First-principles data

Within r2SCAN+rVV10, Pt(111) with adsorbed HfCl4 and no other surface species or termination layer (coverage 0.94 per nm², intact) is found to have a shortest bond length between an Hf atom of the adsorbate and an Pt atom of the surface of 2.52 Å, a shortest bond length between an Cl atom of the adsorbate and an Pt atom of the surface of 2.42 Å and a largest change in Hf-Cl bond length on adsorption of 0.213 Å.